Simulation summary

Crystal	System	Method	Remark	Result
fully H-covered Si(111) surface (one terminal H per first-layer Si)	band of the antisymmetric C-H stretch of CH3 bonded to C (6 modes per cell) at the reacting site after the step Si-H* + Hf(NEtMe)4 → Si-Hf(NEtMe)3* + HNEtMe, cell area 1.2 nm²	r2SCAN+rVV10	not checked against measurements; this method's intensities are noisy on Si and Ge, and weak ones by twofold or more; the product may have lower forms	out-of-plane IR intensity per cell 39 km/mol
α-cristobalite SiO2(101) with 4.9 single silanols per nm²	band of the O-H stretch of OH bonded to Si (the lower in wavenumber of 2 such; one mode per cell) at the reacting site after the step O-Hf(C5H5)(NMe2)2* → O-HfH(C5H5)(NMe2)* + MeN=CH2 (earlier: HfCp(NMe2)3 binds at O-H and loses NMe2 as HNMe2), 1.6 nm² cell	GGA-PBEsol	not checked against measurements; the product may have lower forms; rough, from few k-points	I_IR per cell (in-plane, x + y) 850 km/mol
amorphous Al2O3 slab bearing 7.2 OH per square nanometer of surface	band of the O-H stretch of OH bonded to two Al (the 2nd highest in wavenumber of 3 such; one mode per cell), cell area 1.1 nm²	rev-vdW-DF2	not checked against measurements; one small patch, and a learned potential made the glass	out-of-plane IR intensity per cell 38 km/mol
H-terminated Si0.5Ge0.5(100)-(2×1) (one H per dimer atom)	band of the Ge-H stretch of GeH bonded to two Ge and Si (one mode per cell) at the reacting site after the step Si-H* + Hf(NMe2)4 → Si-Hf(NMe2)3* + HNMe2, cell area 1.2 nm²	r2SCAN+rVV10	not checked against measurements; this method's intensities are noisy on Si and Ge, and weak ones by twofold or more; one random arrangement of the alloy; the product may have lower forms	out-of-plane IR intensity per cell 20 km/mol
Ge(001)-(2×1) surface covered with adsorbed hydrogen	band of the rock of GeH2 bonded to two Ge (one mode per cell) at the reacting site before the step H* + H* → H2(g) (with both atoms from the first of two neighbouring top atoms that aren't dimerised (GeH-H and GeH-H); each site atom also has an outer H), cell area 2.6 nm²	r2SCAN+rVV10	not checked against measurements; this method's intensities are noisy on Si and Ge, and weak ones by twofold or more	out-of-plane IR intensity per cell 0.0 km/mol
β-Si3N4(0001) with surface densities of 6.0 nm⁻² for NH2 and 6.0 nm⁻² for NH	band of the antisymmetric N-H stretch of weakly hydrogen-bonded NH2 bonded to Si (4 modes per cell) at the reacting site after the step N-H* + MoF6 → N-MoF5* + HF, cell area 1.5 nm²	rev-vdW-DF2	not checked against measurements; the product may have lower forms	out-of-plane IR intensity per cell 13 km/mol
hydroxylated (0001) face of wurtzite-phase ZnO with bridging OH at an areal density of 5.6 nm⁻²	band of the symmetric Mo-O stretch of O bonded to Mo and Zn (mixed with the skeletal bend at Zn bonded to four O; one mode per cell) at the reacting site after the step O-H* + MoO2Cl2 → O-MoO2Cl* + HCl, cell area 1.1 nm²	r2SCAN+rVV10	not checked against measurements; the slab has an unscreened polarization field; the product may have lower forms	out-of-plane IR intensity per cell 49 km/mol
hydroxylated monoclinic HfO2(-111), with 2.3 terminal OH and 2.3 bridging OH per nm²	band of the rock of CH3 bonded to N (the highest in wavenumber of 3 such; one mode per cell) at the reacting site after the step O-H* + SiMe2(NMe2)2 → O-SiMe2(NMe2)* + HNMe2, 1.3 nm² cell	r2SCAN+rVV10	not checked against measurements; the product may have lower forms	out-of-plane IR intensity per cell 2.0 km/mol
saturated GaN(10-10) with one Ga–NH2 bond per topmost Ga and one N–H bond per topmost N	band of the bend of NH bonded to three Ga (12 modes per cell), cell area 1.0 nm²	GGA-PBEsol	not checked against measurements	out-of-plane IR intensity per cell 0.3 km/mol
bare Al(111)	band of the Al-Cl stretch of Cl bonded to Al and Mo (mixed with the motion of the slab's own bonds; 3 modes per cell) at the reacting site after the step MoOCl4 → MoOCl3* + Cl*, 1.1 nm² cell	GGA-PBEsol	not checked against measurements; the product may have lower forms	out-of-plane IR intensity per cell 11 km/mol
(111)-oriented diamond with hydrogen termination (one H per topmost C)	band of the C-H stretch of CH bonded to three C (mixed with the motion of the slab's own bonds; 16 modes per cell), cell area 0.9 nm²	rev-vdW-DF2	not checked against measurements	out-of-plane IR intensity per cell 210 km/mol